First-principles data

[WC] half-Heusler ScPtSb (F-43m): calculated E_gap = 0.64 eV
[HSE06+D3(BJ)] ordered In0.5Ga0.5S0.5Se0.5 (P3m1), +1.5% (0001) biaxial strain: calculated E_gap = 1.13 eV
[r2SCAN+SOC] ordered La3Zn2Al0.5Ga0.5 (I4/mmm): calculated E_gap = 0.00 eV
[DD-r2SCANH] CsLiCdSe2 (I-4m2): calculated E_gap = 3.41 eV
[HSE] Pt2Pd2Mg (Immm): calculated E_gap = 0.00 eV
[WC] Ca2LaNbO6 (C2/m): calculated E_gap = 2.99 eV
[HSE] LaNi2 (Fd-3m), with the lattice vectors of LaRh2: calculated E_gap = 0.00 eV [lab value: unstrained LaNi2 (phase not stated): band gap = 0 eV (a metal, no gap)]
[mTASK] Sc4S3O4 (Amm2): calculated E_gap = 2.63 eV
[rVV10] PSF3 (Pmn21), at 1.5 GPa: calculated E_gap = 3.99 eV
[HISS] MoRh2Zn (P4/mmm): calculated E_gap = 0.00 eV
[optPBE-vdW] AlYZn4 (P6/mmm): calculated E_gap = 0.00 eV
[HSE06+D3] TiF2 (R3m): calculated E_gap = 2.21 eV
[GGA-PBEsol] Zr5Co4Cu (P4/mmm): calculated E_gap = 0.00 eV
[evGW0@PBEsol] RbSnP (R3m): calculated E_gap = 1.13 eV
[HSE] Hf4GeC2S (P-6m2): calculated E_gap = 0.00 eV
[HSE] Mn3NiAs (P-4m2): calculated E_gap = 0.00 eV
[HSE] ordered Na2AgBr1.5Cl1.5 (Amm2): calculated E_gap = 3.23 eV
[PBEsol+DMFT] CdTi4SnC2 (P-6m2): calculated E_gap = 0.00 eV
[HSEsol] CrB-type NiB: calculated E_gap = 0.00 eV [lab value: band gap = 0 eV (metallic, no gap)]
[DD-r2SCANH] Sr2ZnO2I2 (C2/m): calculated E_gap = 5.46 eV
[HSEsol] CsCl-type PdLi (Pm-3m): calculated E_gap = 0.00 eV
[GGA-PBEsol] stannite-type Cu2HgSiTe4 (remark: doubtful: the gap is so narrow that the bands may be crossed or inverted): calculated E_gap = 0.05 eV
[GGA-PBEsol] ordered Cs0.25Rb0.25K0.5Br (P2/m), with the lattice vectors of CsRbK2Cl4: calculated E_gap = 4.54 eV
[mTASK] SbVO4 (I41/amd): calculated E_gap = 1.84 eV
[HSE] NaPVO4 (I-4), on the lattice of NaBVO4 (remark: doubtful: the run may have ended in a false, metastable or unconverged electronic or spin state): calculated E_gap = 0.00 eV
[HSE] Ga5AlAs4N2 (P3m1): calculated E_gap = 0.00 eV
[r2SCAN+D3(BJ)-ATM] ordered Cs0.25K0.25Rb0.5MgP (I4mm), +2% (100) biaxial strain: calculated E_gap = 1.98 eV
[vdW-DF-cx] solid hydrogen peroxide (HO) (P41212): calculated E_gap = 4.27 eV
[PBEsol0+SOC] Pb3SnS4 (R-3m), at 6 GPa (remark: doubtful: the k-mesh, or the interpolation on it, may be too coarse): calculated E_gap = 0.84 eV
[optB88-vdW] NbRu4Zn2Ge (P4/mmm): calculated E_gap = 0.00 eV
[GW (G₀W₀@HSE06)] Bi2SeO6 (Ccce): calculated E_gap = 3.93 eV
[HISS] Ti5MoN6 (P-3m1): calculated E_gap = 0.00 eV